Calculated properties

formula; symmetry; case; theory; remark; calculated smallest direct gap [eV]
Sr2AlGeAs (100); P2_1/m, #11; 14.6 Å film; HISS; -; 1.058
SrBeAsH; P3m1; (11-20) surface, 4.0 Å film; DFT-PBEsol; -; 1.810
InAl3P3Sb (11-20); R3m, #160; 6.1 Å film; hybrid DFT (HSE06); -; 0.761
ScIn4N5 (100); I4/m, #87; 7.3 Å film; hybrid DFT (HSE06); doubtful: the cells may differ in a second way, such as a distortion that only some of them made, so their differences needn't come from the stated change; 1.153